First-principles data

At the r²SCAN level, GdTb(PO4)2 [#119] shows an energy separation between the spin-up and spin-down valence-band maxima of 0.01 eV. At the r2SCAN+rVV10 level, LiBaNpTe3 [#63] shows a calculated minimum direct band gap of 0.81 eV and a calculated Eg (with SOC) of 0.56 eV. At the r2SCAN+rVV10 level, C18H10Ca2CuO14 [#2] shows an average volume of calcium atoms by Bader partitioning of 12.1 Å³, an average volume of copper atoms by Bader partitioning of 11.0 Å³, an average volume of hydrogen atoms by Bader partitioning of 4.5 Å³, an average volume of carbon atoms by Bader partitioning of 7.8 Å³ and an average volume of oxygen atoms by Bader partitioning of 16.4 Å³. At the r2SCAN+rVV10 level, EuMnBi2 [#139] shows a net spin moment of 0.00 Bohr magnetons per atom.